DFT results

[GGA-PBEsol] yttrium scandium indium nitride YSc₂InN (P4/mmm, #123) (remark: doubtful: the cell and its end members may not have kept one structure): mixing energy relative to Sc₃InN and Y₃InN in the Pm-3m structure = 28.13 meV per atom